Calculated properties

## PtPdSi [I-4m2]
PBEsol results
density of states within about 0.2 eV of the Fermi level: 0.426 states/eV per atom
mean Fermi velocity: 6.790 10⁵ m/s

## Ag₂AlInTe₄ [I4̄], biaxial ε∥ = +1.6%, (001) plane
r2SCAN results
energy relative to the unstrained cell: 2.110 meV/atom
mean in-plane stress, positive in tension: 0.650 GPa

## Pt₂Ni₅ [R3̄m], ferromagnetic order
PBEsol results
density of states within about 0.4 eV of the Fermi level: 1.482 states/eV per atom
spin polarisation near the Fermi level: -59.97 %
largest spin moment on one atom: 0.709 μB

## WMo₂ReSe₈ [Pmm2], +2% biaxial (010) strain at constant perpendicular cell length
GFN1-xTB (tight binding) results
remark: doubtful: it relaxed to a cell whose proportions differ from the given one's by over 8%
density of states within about 0.4 eV of the Fermi level: 0.249 states/eV per atom
energy relative to the unstrained cell: 6.429 meV/atom
mean in-plane stress, positive in tension: 2.735 GPa

## In₃GaSbAs₃ [Pmm2], biaxial ε∥ = +2%, (001) plane
PET-OMat-S+D3(BJ) (machine-learned potential) results
energy relative to the unstrained cell: 4.636 meV/atom
mean in-plane stress, positive in tension: 1.283 GPa

## TaNbMo₂As₄ [Pm]
PBE results
lattice constant a: 6.118 Å
lattice constant b: 3.455 Å
lattice constant c: 6.529 Å
density: 9.209 g/cm³
mean distance to the nearest neighbour: 2.555 Å
β of the conventional cell: 90.67 °

## NiAs-type CrSb [P63/mmc], started as Pnma
PBE results
net magnetic moment: 1.40 μB per atom

## Co₄CrSiO₈ [C2]
PBE+U results
net magnetic moment: 0.14 μB per atom

## PtGe₃Se₃Te [P4/mmm]
PBEsol results
lattice constant a: 5.535 Å
lattice constant c: 5.451 Å
density: 7.730 g/cm³
mean distance to the nearest neighbour: 2.726 Å

## rock-salt titanium(III) nitride
BLYP results
density of states within about 0.2 eV of the Fermi level: 0.458 states/eV per atom
mean Fermi velocity: 6.550 10⁵ m/s

## AgCuS2 [P21/c], +1.5% biaxial strain in the (001) plane
PBE results
volume: 20.0 Å³ per atom

## B2 TiPt
PBE results
density of states within about 0.2 eV of the Fermi level: 1.441 states/eV per atom
mean Fermi velocity: 3.839 10⁵ m/s

## ordered Si₂.₅Ge₀.₅N₄ [Pm]
GFN1-xTB (tight binding) results
calculated smallest direct gap: 4.119 eV

## KBiNb₂O₆ [P4/mmm], pressurized to 2.5 GPa
PET-MAD-S 1.6 (machine-learned potential) results
volume: 12.8 Å³ per atom

## AlGa₅P₆ [Cm]
HSE06@PBE results
calculated smallest direct gap: 2.432 eV

## antimony tritelluride [R3̄m], biaxial ε∥ = +2%, (0001) plane
PBE+D3(BJ) results
energy relative to the unstrained cell: 5.272 meV/atom
mean in-plane stress, positive in tension: 1.325 GPa

## niobium(IV) oxide [Pa3̄]
r2SCAN results
density of states within about 0.4 eV of the Fermi level: 0.777 states/eV per atom

## AlBN₂ [P6̄m2], pressurized to 4 GPa
HSE06@PBE results
calculated band gap: 3.37 eV

## ordered Hf₀.₅Ti₀.₅O₂ [I4̄m2], +2.25% [110]/[001] shear strain
MACE-MPA-0+D3(BJ) (machine-learned potential) results
remark: doubtful: the cells may differ in a second way, such as a distortion that only some of them made, so their differences needn't come from the stated change
energy relative to the unstrained cell: 0.499 meV/atom
shear stress: 1.413 GPa

## silicon(IV) oxide [Pna2₁], +1.6% strain along the [001] axis, no transverse cell relaxation
non-SCC DFTB (tight binding) results
energy relative to the unstrained cell: 0.836 meV/atom
uniaxial stress, positive in tension: 1.209 GPa

## CoNiGeSi [Pmn21], -0.75% uniaxial strain along [100]
PBE results
longest distance from Si to its first shell of neighbours: 2.728 Å

## zinc silicon nitride [R3̄m], +3.6% [0001]/[112̄0] shear strain
r2SCAN results
mean electron effective mass: 0.38 electron masses

## Sr₄RuIrO₈ [C2/m], biaxial ε∥ = -2%, (010) plane
PBEsol results
remark: doubtful
largest spin moment on one atom: 0.594 μB

## ZnHg₅Te₆ [P31m]
Stillinger-Weber (force field) results
volume: 32.8 Å³ per atom